Calculated properties

r2SCAN+rVV10 with HSE06 band edges run on Ga2TeSe2 [I41md], F on Te's site finished: transition level above valence band (+1/0) = 1.09 eV, transition level below conduction band (+1/0) = 1.44 eV, transition level above valence band (0/-1) = 1.31 eV, transition level below conduction band (0/-1) = 1.22 eV
r2SCAN meta-GGA run on MgCd2O3 [Cmc21], Cd and Mg on each other's sites, charge: 0 finished: energy to exchange two nearby atoms = 0.27 eV